Cs4Zn3CrO8 in P-4 was studied in DFT-r2SCAN, where its volume equals 18.9 Å³/atom.
Within DFT-r2SCAN, NaZnAl2N3 in Pmn21 is found to have a volume of 11.9 Å³/atom.
Within DFT-r2SCAN, Gd2MgO4 in Pnma is found to have a volume of 14.8 Å³/atom.
Rb4Ho4TcGe in P-1 was studied in DFT-r2SCAN, where its volume equals 48.3 Å³/atom.
Ga2MoO6 in P2/c was studied in DFT-r2SCAN, where its volume equals 11.2 Å³/atom.
Within DFT-r2SCAN, CsBaSi2NH6F22 in P1 is found to have a volume of 14.1 Å³/atom.
Within DFT-r2SCAN, YMn3Au2 in P6/mmm is found to have a volume of 18.9 Å³/atom.
Ca7B2 in Pmc21 was studied in DFT-r2SCAN, where its volume equals 33.5 Å³/atom.
Within DFT-r2SCAN, SrNb2CS2 in P4/mmm (nonmagnetic calculation) is found to have a volume of 19.1 Å³/atom.
LiMn4Ir2Pt4Cu in P4/mmm was studied in DFT-r2SCAN, where its volume equals 13.9 Å³/atom.
Within DFT-r2SCAN, Zr3Ti2Mn3 in R-3m is found to have a volume of 17.8 Å³/atom.
Within r2SCAN+rVV10, ZnAl2SnO6 in P1 is found to have a volume of 10.3 Å³/atom.
Ni2CoMoO6 in C2/m was studied in r2SCAN+U, where its volume equals 10.9 Å³/atom.
Rh2PdSi3 in Pnma was studied in DFT-r2SCAN, where its volume equals 14.1 Å³/atom.
Within r2SCAN+rVV10, Ir2AsO5 in P2_1/c is found to have a volume of 11.7 Å³/atom.
ZnNiSb2O5 in P-1 was studied in r2SCAN+U+rVV10, where its volume equals 13.9 Å³/atom.